Ga2Al2BAs5 (space group R3m), Ge substituting for Al (site 2 of 2), 1 in 8 by r2SCAN meta-GGA -> lattice constant a 3.910 Å, c-axis lattice parameter 47.97 Å, average nearest-neighbor distance at the 4-coordinate dopant site 2.470 Å, volume change per atom 0.529 %
Pt₂Rh₃Ir₂ (space group P1̄, triclinic) by r2SCAN meta-GGA -> lattice constant a 3.848 Å, b 4.723 Å, c-axis lattice parameter 6.087 Å, volumetric mass density 17.99 g/cm3, ⟨dNN⟩ 2.693 Å, average distance from Pt to its 12 nearest neighbors 2.727 Å
In₃Ni₂ (space group P3̄m1, trigonal), vanadium replacing nickel, sublattice concentration 1/12 by r2SCAN meta-GGA -> lattice constant a 4.409 Å, c-axis lattice parameter 5.329 Å, average nearest-neighbor distance at the 11-coordinate dopant site 2.805 Å, volume change per atom 1.956 %
CoSc₅ (space group P1̄, triclinic) by r2SCAN meta-GGA -> lattice constant a 3.276 Å, b 5.780 Å, c-axis lattice parameter 7.692 Å, volumetric mass density 3.635 g/cm3, ⟨dNN⟩ 2.767 Å, average distance from Co to its 8 nearest neighbors 2.711 Å
Zn₃Au₂Y₂ (space group C2/m, monoclinic) by r2SCAN meta-GGA -> lattice constant a 9.898 Å, b 4.483 Å, c-axis lattice parameter 6.559 Å, volumetric mass density 9.323 g/cm3, ⟨dNN⟩ 2.712 Å, β (conventional cell) 110.0 degrees
GaCrSe₃ (space group Cc, monoclinic), lead replacing chromium (Pb_Cr), sublattice concentration 1/6 by r2SCAN+rVV10 -> lattice constant a 3.828 Å, b 19.55 Å, c-axis lattice parameter 6.226 Å, average nearest-neighbor distance at the 6-coordinate dopant site 2.866 Å, volume change per atom 4.179 %
AlB2-type YB2 (space group P6/mmm), Pb substituting for Y, 1 in 8 by r2SCAN meta-GGA -> lattice constant a 3.260 Å, c-axis lattice parameter 3.970 Å, average nearest-neighbor distance at the 12-coordinate dopant site 2.817 Å, volume change per atom 0.318 %
MgLiCl₂Br (space group P2₁/m, monoclinic) by HSE06 hybrid DFT -> lattice constant a 6.557 Å, b 3.813 Å, c-axis lattice parameter 9.502 Å, volumetric mass density 2.631 g/cm3, ⟨dNN⟩ 2.483 Å, β (conventional cell) 104.7 degrees
FeTiK₂O₆ (space group P4mm, tetragonal), niobium replacing titanium (Nb_Ti), sublattice concentration 1/4 by r2SCAN meta-GGA -> lattice constant a 3.625 Å, c-axis lattice parameter 10.53 Å, average nearest-neighbor distance at the 5-coordinate dopant site 1.912 Å, volume change per atom 0.262 %
Pb₂STe (space group Pmc2₁, orthorhombic), gallium replacing lead (Ga_Pb) (6-fold site), sublattice concentration 1/16 by r2SCAN meta-GGA -> lattice constant a 4.303 Å, b 7.468 Å, c-axis lattice parameter 8.126 Å, volume change per atom -0.832 %
NbW2MoS8 (space group Pmm2), Ta substituting for W (site 2 of 2), 1 in 4 by rev-vdW-DF2 -> lattice constant a 3.233 Å, b 12.16 Å, c-axis lattice parameter 5.602 Å, average nearest-neighbor distance at the 6-coordinate dopant site 2.453 Å, volume change per atom 1.179 %
Co7Cu3 (space group P3m1) by DFT (PBEsol) -> lattice constant a 2.466 Å, c-axis lattice parameter 20.22 Å